Simulation summary

When a film of V (110) on ZrO$_2$ (−111) (baddeleyite structure) is calculated with r2SCAN+rVV10, the interlayer distance at the interface is 1.28 angstrom.
We ran r2SCAN+rVV10 on a film of Ni (001) on KTaO$_3$ (110) (cubic perovskite structure) and found that its interlayer distance at the interface is 1.50 angstrom.
We ran r2SCAN+rVV10 on a film of Pt (001) on CaSnO$_3$ (001) (orthorhombic perovskite structure) and found that its interlayer distance at the interface is 1.94 angstrom.